DFT results

substitutional Zr at a top-layer Si site of Ni/Si-terminated NiSi(010), lattice parameters b < a < c; rev-vdW-DF2; Zr z-coordinate relative to the top atoms of the clean slab (positive towards vacuum) 0.36 angstrom; shift of Zr from its lattice site 0.59 angstrom; distance between Zr and the closest Ni atom 2.50 angstrom; distance between Zr and the closest Si atom 2.90 angstrom; Bader charge on Zr 1.35 e; maximum host-atom displacement 0.19 angstrom